Calculations on Sc3Al5 (Cmcm) with r²SCAN yield an average net Bader charge per Sc atom of 1.36 e and an average net Bader charge per Al atom of -0.82 e.
Calculations on RbLaBe2F8 (R-3) with r²SCAN yield an average net Bader charge per Rb atom of 0.92 e, an average net Bader charge per La atom of 2.43 e, an average net Bader charge per Be atom of 1.78 e and an average net Bader charge per F atom of -0.86 e.
With r²SCAN+rVV10, we obtain for GaSr₂N (No. 62) an average net Bader charge per Sr atom of 1.32 e, an average net Bader charge per Ga atom of -0.84 e and an average net Bader charge per N atom of -1.81 e.
Calculations on CoFeV₆ (No. 123) with r²SCAN yield an average net Bader charge per V atom of 0.42 e, an average net Bader charge per Fe atom of -1.18 e and an average net Bader charge per Co atom of -1.34 e.